DFT results

* Cs$_3$NiCl$_7$ in P4/mbm, tetragonal: r2SCAN+U+rVV10 Cs 5p orbital occupancy per atom 6.0, occupied Cs 5p band center relative to the valence band maximum -6.15 eV, Ni 3d orbital occupancy per atom 8.3, occupied Ni 3d band center relative to the valence band maximum -3.80 eV, Cl 3p orbital occupancy per atom 5.5, occupied Cl 3p band center relative to the valence band maximum -1.55 eV
* Cs2SrCeO4 in P2/m: DFT-r2SCAN O 2p orbital occupancy per atom 5.0, occupied O 2p band center relative to the valence band maximum -1.04 eV
* Nb$_5$Ir$_4$Zn in P4/mmm, tetragonal: DFT-r2SCAN Nb 4d orbital occupancy per atom 4.3, occupied Nb 4d band center relative to the Fermi level -2.53 eV, Ir 5d orbital occupancy per atom 7.9, occupied Ir 5d band center relative to the Fermi level -3.24 eV, Zn 3d orbital occupancy per atom 9.9, occupied Zn 3d band center relative to the Fermi level -7.15 eV
* Pt$_7$In$_3$ in C2/m, monoclinic: DFT-r2SCAN Pt 5d orbital occupancy per atom 9.0, occupied Pt 5d band center relative to the Fermi level -3.12 eV, In 5s orbital occupancy per atom 1.1, occupied In 5s band center relative to the Fermi level -6.76 eV, In 5p orbital occupancy per atom 2.1, occupied In 5p band center relative to the Fermi level -4.68 eV
* Tl$_5$Te$_2$Br in I4/mcm, tetragonal: r2SCAN+rVV10 Tl 6s orbital occupancy per atom 1.8, occupied Tl 6s band center relative to the valence band maximum -5.34 eV, Tl 6p orbital occupancy per atom 1.1, Te 5s orbital occupancy per atom 1.7, occupied Te 5s band center relative to the valence band maximum -10.83 eV, Te 5p orbital occupancy per atom 4.3
* RbPbAsCl$_6$ in P312, trigonal: r2SCAN+rVV10 Rb 4p orbital occupancy per atom 6.0, occupied Rb 4p band center relative to the valence band maximum -9.05 eV, Pb 6s orbital occupancy per atom 2.0, occupied Pb 6s band center relative to the valence band maximum -5.80 eV, Pb 6p orbital occupancy per atom 1.2, As 4s orbital occupancy per atom 2.0
* BiGaO$_3$ in R$\bar{3}$, rhombohedral: r2SCAN+rVV10 Ga 4p orbital occupancy per atom 0.7, occupied Ga 4p band center relative to the valence band maximum -3.47 eV, O 2p orbital occupancy per atom 4.9, occupied O 2p band center relative to the valence band maximum -2.24 eV
* TbPdTl in P$\bar{6}$2m, hexagonal: DFT-r2SCAN Tl 6p orbital occupancy per atom 2.2, occupied Tl 6p band center relative to the Fermi level -2.26 eV
* TiMnAl2 in Cmcm: DFT-r2SCAN Ti 3d orbital occupancy per atom 2.9, occupied Ti 3d band center relative to the Fermi level -1.65 eV, Mn 3d orbital occupancy per atom 5.8, occupied Mn 3d band center relative to the Fermi level -2.99 eV, Al 3p orbital occupancy per atom 2.5, occupied Al 3p band center relative to the Fermi level -3.34 eV
* TlSr$_2$PuBr$_8$ in P2/m, monoclinic: r2SCAN+U Br 4p orbital occupancy per atom 5.6, occupied Br 4p band center relative to the valence band maximum -1.96 eV
* RbKTl$_2$O$_2$ in Cm, monoclinic: DFT-r2SCAN Rb 4p orbital occupancy per atom 5.9, occupied Rb 4p band center relative to the valence band maximum -11.07 eV, K 3p orbital occupancy per atom 5.9, occupied K 3p band center relative to the valence band maximum -13.78 eV, Tl 6s orbital occupancy per atom 1.5, occupied Tl 6s band center relative to the valence band maximum -4.46 eV
* CsLi$_2$TeCl in I4mm, tetragonal: r2SCAN+rVV10 Cs 5p orbital occupancy per atom 6.0, occupied Cs 5p band center relative to the valence band maximum -8.37 eV, Te 5s orbital occupancy per atom 1.8, occupied Te 5s band center relative to the valence band maximum -9.36 eV, Te 5p orbital occupancy per atom 5.4, occupied Te 5p band center relative to the valence band maximum -0.76 eV
* Sn$_6$Sb$_2$AsTe$_3$ in C2/m, monoclinic: r2SCAN+rVV10 Sn 5s orbital occupancy per atom 1.7, occupied Sn 5s band center relative to the Fermi level -6.56 eV, Sn 5p orbital occupancy per atom 2.1, Sb 5s orbital occupancy per atom 1.6, occupied Sb 5s band center relative to the Fermi level -9.27 eV, Sb 5p orbital occupancy per atom 3.4
* LaRh$_2$Si$_2$ in P4/nmm, tetragonal: DFT-r2SCAN La 5d orbital occupancy per atom 2.2, occupied La 5d band center relative to the Fermi level -2.86 eV, La 4f orbital occupancy per atom 0.2, occupied La 4f band center relative to the Fermi level -2.05 eV, Rh 4d orbital occupancy per atom 8.4, occupied Rh 4d band center relative to the Fermi level -3.08 eV
* K4BiPu3Se8 in R-3m: r2SCAN+rVV10 K 3p orbital occupancy per atom 6.0, occupied K 3p band center relative to the valence band maximum -14.01 eV, Bi 6s orbital occupancy per atom 2.0, occupied Bi 6s band center relative to the valence band maximum -10.47 eV, Bi 6p orbital occupancy per atom 2.2, Pu 6d orbital occupancy per atom 2.0
* CsAs$_3$O$_8$ in C2/c, monoclinic: DFT-r2SCAN O 2p orbital occupancy per atom 4.9, occupied O 2p band center relative to the valence band maximum -2.64 eV
* Mg$_2$Ag$_3$ in I4/mmm, tetragonal: DFT-r2SCAN Ag 4d orbital occupancy per atom 9.9, occupied Ag 4d band center relative to the Fermi level -5.21 eV
* SrCeO2Br in Cmc21: r2SCAN+U Ce 5d orbital occupancy per atom 1.3, occupied Ce 5d band center relative to the valence band maximum -4.47 eV, Ce 4f orbital occupancy per atom 1.2, occupied Ce 4f band center relative to the valence band maximum -0.48 eV, O 2p orbital occupancy per atom 4.9, occupied O 2p band center relative to the valence band maximum -3.85 eV
* ZrAl2Si in I4/mmm: DFT-r2SCAN Zr 4d orbital occupancy per atom 3.5, occupied Zr 4d band center relative to the Fermi level -2.83 eV, Al 3p orbital occupancy per atom 2.1, occupied Al 3p band center relative to the Fermi level -4.07 eV, Si 3p orbital occupancy per atom 2.6, occupied Si 3p band center relative to the Fermi level -3.98 eV
* La$_3$GeSe$_2$ in Immm, orthorhombic: r2SCAN+rVV10 La 5d orbital occupancy per atom 2.0, La 4f orbital occupancy per atom 0.2, occupied La 4f band center relative to the Fermi level -2.13 eV, Ge 4s orbital occupancy per atom 1.3, occupied Ge 4s band center relative to the Fermi level -7.71 eV, Ge 4p orbital occupancy per atom 3.0
* PdAu$_{14}$Sb in Amm2, orthorhombic: DFT-r2SCAN Pd 4d orbital occupancy per atom 9.5, occupied Pd 4d band center relative to the Fermi level -2.48 eV, Au 5d orbital occupancy per atom 9.8, occupied Au 5d band center relative to the Fermi level -4.33 eV, Sb 5s orbital occupancy per atom 1.8, occupied Sb 5s band center relative to the Fermi level -9.63 eV
* Bi$_2$Ge$_3$Te$_6$ in R$\bar{3}$m, rhombohedral: r2SCAN+rVV10 Te 5s orbital occupancy per atom 1.8, occupied Te 5s band center relative to the valence band maximum -11.10 eV, Te 5p orbital occupancy per atom 4.2, occupied Te 5p band center relative to the valence band maximum -2.63 eV
* NbNi2Te3 in P21/m: r2SCAN+rVV10 Te 5p orbital occupancy per atom 4.2, occupied Te 5p band center relative to the Fermi level -3.39 eV
* Ca$_2$Ru$_2$Rh$_3$B$_4$ in Fmmm, orthorhombic: DFT-r2SCAN Ru 4d orbital occupancy per atom 7.4, occupied Ru 4d band center relative to the Fermi level -2.78 eV, Rh 4d orbital occupancy per atom 8.3, occupied Rh 4d band center relative to the Fermi level -2.72 eV, B 2p orbital occupancy per atom 2.4, occupied B 2p band center relative to the Fermi level -3.65 eV